Chevrel phase InMo6Se8 (R-3): theory against experiment

### Band gap
| source | value | notes |
|---|---|---|
| lab | 0 eV | Mo6PbS8 type, a metal, no gap |
| r²SCAN | 0.00 eV | calculated |